Simulation summary

With DFT (PBEsol), we obtain for interstitial C at the Σ11 (113)[1-10] symmetric tilt grain boundary in L12 Al3Sc (0.9 at/nm² of solute) (remark: not checked against measurements) a minimum E_seg with respect to an equivalent bulk Al₃Sc site (negative if bound) of -0.41 eV.